{"compound": "monoclinic ZrV3Co4Ge4", "space_group": "#6", "method": "DFT (PBEsol)", "ΔE_f [eV per atom]": -0.5}
{"compound": "tetragonal MgCoSn", "space_group": "#129", "system": "at the lattice parameters of MgCoGe", "method": "DFT (r2SCAN)", "DOS within ~0.2 eV of E_F [states/eV per atom]": 0.384, "single-crystal elastic constant C11 [GPa]": 267.6, "single-crystal elastic constant C12 [GPa]": 139.1, "single-crystal elastic constant C13 [GPa]": 95.42, "single-crystal elastic constant C33 [GPa]": 266.4, "single-crystal elastic constant C44 [GPa]": -0.15}
{"compound": "orthorhombic Ga2In2B2AsSb5", "space_group": "#25", "method": "SCAN", "calculated E_gap [eV]": 0.0}
{"compound": "monoclinic Sc4H11F", "space_group": "#8", "method": "DFT (r2SCAN)", "average of the 11 shortest interatomic distances from the Sc site [Å]": 2.120}
{"compound": "trigonal ordered In0.25Al0.75Sb0.25As0.75", "space_group": "#156", "method": "PET-MAD-S 1.6 (machine-learned potential)", "single-crystal elastic constant C44 [GPa]": 26.30, "ν_VRH": 0.275, "calculated Vickers hardness (empirical relation) [GPa]": 4.840, "polycrystalline longitudinal elastic wave velocity v_l [km s⁻¹]": 4.872, "polycrystalline transverse sound velocity [km s⁻¹]": 2.712, "elastic Debye temperature θ_D [K]": 304.2}
{"compound": "CaTiSeO6", "space_group": "P-31c", "method": "DFT (PBEsol)", "average volume per atom [Å³ per atom]": 12}
{"compound": "Hf5Zr3N8", "space_group": "P2/m", "system": "-1.5% biaxial strain in the (001) plane", "method": "DFT (r2SCAN)", "maximum distance from Hf to its first-shell neighbors [Å]": 2.260, "ε_zz (z normal to the (001) plane) [%]": 1.260}
{"compound": "orthorhombic CaCdZnSe3", "space_group": "#44", "method": "PET-OMAD-S (machine-learned potential)", "ΔE_f [eV per atom]": -0.9}
{"compound": "orthorhombic ordered Mg0.5Cd0.5Se", "space_group": "#38", "system": "at the lattice parameters of MgCdTe2", "method": "hybrid DFT (HSE06)", "elastic Debye temperature θ_D [K]": 175.8}
{"compound": "Pd3Se2", "space_group": "R32", "method": "HSEsol", "minimum optical phonon frequency ω_min at the Γ point (imaginary modes negative) [1/cm]": 121.2}
{"compound": "monoclinic La6As2SbBi3", "space_group": "#12", "system": "(010) biaxial strain, ε = -1%", "method": "DFT (PBEsol)", "calculated E_gap [eV]": 0.0}
{"compound": "Pd2Pb", "space_group": "P63/mmc", "method": "PET-OMat-S (machine-learned potential)", "remark": "without LO-TO splitting", "highest phonon wavenumber at q = 0 (without LO–TO splitting) [1/cm]": 157}